Calculated properties

formula  system  theory  remark  result
reaction HfH(NH2)CpCl2* → HfH(NH2)CpCl* + Cl* on Hf/N-terminated HfN(100)  -  RPBE//rev-vdW-DF2  -  activation barrier from the adsorbed reactant 0.31 eV
InN (space group P6_3mc) doped with 4.5×10²⁰ cm⁻³ of S replacing 1.39% of the N atoms  neutral dopants in a periodic supercell, undoped r2SCAN lattice parameters, without SOC  r2SCAN  not checked against measurements  Fermi level above the conduction band edge (undoped host with as many electrons in jellium) 1.255 eV
non-crystalline In-Zn oxide of metal composition In:Zn = 1:5  O atom (bonded to 4 Zn; 3.23 Å from the defect) at interstitial H (charge -1; as H on metal; nearest metals Zn at 1.6 Å, Zn at 1.7 Å, Zn at 2.9 Å, Zn at 3.2 Å and Zn at 3.2 Å)  HSE06 on r2SCAN geometries  such values missed their lab check; a learned potential made the glass; usually not the lowest form at this charge; includes a lasting rearrangement of the glass  quadrupole coupling C_Q of ¹⁷O -2.43 MHz
sinoite (disilicon dinitride oxide)  O antisite on the N site, spin-polarized, total moment 0 μB at charge state +1 and 1 μB at charge state 0  r2SCAN  one charge is never the lowest (negative U); such energies were too low in their lab check  vertical photoionization energy (electron release from charge 0) 4.62 eV; vertical emission energy if radiative (hole capture at charge 0) 1.01 eV